Calculated properties

Within HSEsol, a two-dimensional (2D) nanosheet of Bi5SbTe9 (under an in-plane biaxial strain of -1%) is found to have an E_vac − E_CBM of 4.22 eV.